A surface O atom (bonded to 2 Hf, and to Mo of the adsorbate; 1.7 Å below the adsorbate-free surface's top heavy atom) beside intact adsorbed MoOCl4 on HfO2 (amorphous, 6.7 surface OH per nm²) (coverage = 0.84/nm2) was studied in PBEsol ΔSCF on r2SCAN+rVV10 geometries (remark: its lab check passed, but had no case like this; one small patch, and a learned potential made the glass; at best metastable, as a reacted form is lower; a bond of the surface opens), where its binding energy E_b of the oxygen 1s level with respect to the vacuum level of the surface without adsorbates (calibrated to one measured line) equals 535.77 eV and its O 1s binding energy shift relative to the substrate peak equals 1.26 eV.
an excess Cu atom in non-crystalline TiO2 (charge state q = +1, arithmetic mean over cells) was studied in DD-PBE0 on r2SCAN geometries (remark: not checked against measurements; a learned potential made the glass), where its barrier to diffuse 10 Å from its lowest-energy site equals 1.17 eV.
wurtzite Al0.83Sc0.17N with 16.7% Lu on the cation sublattice (no applied stress, one SQS realization with cell contents Al32Sc8Lu8N48) was studied in hybrid DFT (HSE06) (remark: the same calculation in r2SCAN+rVV10 missed its lab check), where its ε_∞ perpendicular to c equals 4.77 and its ε_∞ parallel to c equals 4.95.
Within PBE0-D3(BJ)//ωB97X-D3(BJ), the gas-phase reaction Si(CH3)3(OCH3) + Si(NH2)(OSiH3)3 → Si(CH3)3(NH2) + Si(OCH3)(OSiH3)3 (second reactant: a molecular model of an amino group on oxide; surface modeled: silicon oxynitride) (remark: not checked against measurements) is found to have a Δ‡H at 298 K (singlet PES, referenced to separated reactants) of 72.1 kJ mol⁻¹.
Within DFT-LDA, planar-constrained hexagonal h-GaN with 8.33% of the cations replaced by Zn and 4.17% by Ta (no applied stress, one SQS realization with cell contents Ga42Zn4Ta2N48) (remark: not checked against measurements) is found to have a cell length a of 3.292 Å and a c-axis lattice constant of 4.694 Å.
Tetrakis(dimethylamido)hafnium adsorbed on a-Si3N4 with 4.3 F/nm² and 4.3 NH/nm² (10 Pa gas pressure, 1.16 nm² cell) was studied in transition-state theory on r2SCAN+rVV10 (remark: not checked against measurements; one patch of a glass that a learned potential made; the slab has a lower form), where its log10 of the equilibrium site occupancy (fraction of sites) by the intact molecule at 250 °C, neglecting reactions equals -5.9.
Within r2SCAN+rVV10, the reaction N-H* + N-AlMeCl* → (N)2AlCl* + CH4 (later ligand exchange; following N-H* + AlMe2Cl → N-AlMeCl* + CH4; the grafted Al is bonded to one N and one NH2 of the surface) on AlN(10-10) surface terminated by one NH2 per top-layer Al and one H per top-layer N (0.93 nm² slab cell) (remark: not checked against measurements; may be largely strain) is found to have a reaction energy with products at infinite separation of 0.65 eV, a surface reaction energy excluding product desorption of 0.47 eV and an energy cost of desorbing the gaseous product from the surface of 0.17 eV.
Within r2SCAN+rVV10, the reaction PhPO3H2 → C6H6O3P* + H* (by O-H scission, opening one of the surface's Si-O bonds; PhPO3H2 = phenylphosphonic acid) on methylated amorphous SiO2 (a model of SiOCH), with 2.8 Si-CH3 and 1.4 OH per nm² (1.45 nm² cell) (remark: one patch of a glass that a learned potential made; the slab may have a lower form) is found to have a QTAIM charge of the reacting Si atom at the transition state of 3.21 e and a QTAIM charge of the reacting H atom at the transition state of 0.65 e.